First-principles data

K2NaNpCl6 [P21/c]
functional: r2SCAN+U
atomic volume: 29 Å^3/atom

Na2CsAs [Pmmn, orthorhombic]
functional: r2SCAN+rVV10
atomic volume: 33 Å^3/atom

Ba4PdSeBr2 [P2/m]
functional: r2SCAN+rVV10
atomic volume: 37 Å^3/atom

Ba2La3Cu2CmO10 [Amm2, orthorhombic]
functional: r2SCAN
atomic volume: 15 Å^3/atom

Fe3Mg2Sb [R-3m, rhombohedral]
functional: r2SCAN
atomic volume: 16 Å^3/atom

ZnBaAsH [P3m1, trigonal]
functional: r2SCAN
atomic volume: 21 Å^3/atom

CuLaSrTe3 [Pnma, orthorhombic]
functional: r2SCAN+rVV10
atomic volume: 32 Å^3/atom

AlTa4Te6Se2 [Imm2]
functional: r2SCAN+rVV10
atomic volume: 26 Å^3/atom

ScRhGa4 [Cmcm]
functional: r2SCAN
atomic volume: 17 Å^3/atom

InAu3Ba3 [C2/m, monoclinic]
functional: r2SCAN
atomic volume: 32 Å^3/atom

CdAgF6 [P-1, triclinic]
functional: r2SCAN
atomic volume: 14 Å^3/atom

Sn3InRh4La2 [P-4m2, tetragonal]
functional: r2SCAN
atomic volume: 22 Å^3/atom

SnLa4S3 [I4/mmm, tetragonal]
functional: r2SCAN+rVV10
atomic volume: 28 Å^3/atom

GaAg6Mg5 [Immm, orthorhombic]
functional: r2SCAN
atomic volume: 18 Å^3/atom

Ga2Zn3Ag2 [C2/m, monoclinic]
functional: r2SCAN
atomic volume: 16 Å^3/atom

TlHCO2 [Pnna, orthorhombic]
functional: r2SCAN
atomic volume: 16 Å^3/atom